We ran r2SCAN+rVV10 on a surface Al atom (bonded to 2 F and 3 O, and to C of the adsorbate; 0.8 Å below the adsorbate-free surface's top heavy atom) beside reacted CH2 (turned into CH2F (with F from the slab, on Al)) on fluorinated α-Al2O3(0001), with 15.3 bridging F per nm² (coverage 0.73 per nm²) (remark: other products may be lower) and found that its shortest Al–F bond is 1.76 angstrom, its maximum bond distance r_max(Al–F) is 1.79 angstrom, its shortest Al–O bond is 1.93 angstrom, its maximum bond distance r_max(Al–O) is 1.99 angstrom and its Al(surface)-C(adsorbate) bond distance is 2.07 angstrom.